Computed values

r2SCAN run on V3PS3 (P6_3/m) finished: largest site-resolved magnetic moment = 1.07 μ_B, volume magnetization μ0M = 0.00 T, absolute spin polarisation at the Fermi level = 0.0 %, energy gain of the FM state over the most stable alternative spin configuration = -74 meV per magnetic atom
r2SCAN run on MoFeO4 (C2/m) finished: largest site-resolved magnetic moment = 3.79 μ_B, volume magnetization μ0M = 0.00 T, energy gain of the FM state over the most stable alternative spin configuration = -57 meV per magnetic atom